DFT results

| Crystal | Space group | Case | Functional | Remark | Result |
|---|---|---|---|---|---|
| ω-Ti | - | +1.2% [11-20]/[1-100] shear strain | OFR2 | - | density of states within about 0.2 eV of the Fermi level 0.894 states/eV per atom; mean Fermi velocity 2.114 10⁵ m/s; energy relative to the unstrained cell 0.537 meV/atom; shear stress 0.798 GPa |
| cubic antiperovskite Ba$_{3}$SnO | - | under uniaxial strain of +1.5% in the [001] direction | DFT-r2SCAN | - | lowest optical phonon at the zone centre (negative if imaginary) 41.81 cm⁻¹ |
| Hg2Pt2Ga | Immm | - | DFT-PBEsol | - | volume 18.4 Å³ per atom |
| Al4NPAs2 | P3m1 | on the lattice of Ga4NPAs2 | LAK | - | calculated smallest direct gap 0.382 eV |
| C$_{4}$H$_{20}$Cl$_{6}$Ir$_{2}$O$_{6}$ | No. 2 | biaxial ε$_{∥}$ = +0.8%, (001) plane | HSE06+D3(BJ) | doubtful | electron effective mass 3.71 electron masses |
| Fe$_{4}$CoNi$_{3}$ | No. 42 | - | DFT-PBEsol | not the ground state | formation energy 0.05 eV per atom |
| Sb$_{4}$Te$_{3}$ | No. 166 | [11-20] axis strained by -4.5%, remaining dimensions unchanged | MACE-MPA-0 (machine-learned potential) | - | energy relative to the unstrained cell 13.48 meV/atom; uniaxial stress, positive in tension -2.972 GPa |
| In4B2P3As3 | P3m1 | - | DFT-r2SCAN | - | density 4.966 g/cm³; mean distance to the nearest neighbour 2.305 Å; lattice constant a 3.951 Å; lattice constant c 19.75 Å; mean distance from the B site to its 4 nearest neighbours 2.258 Å |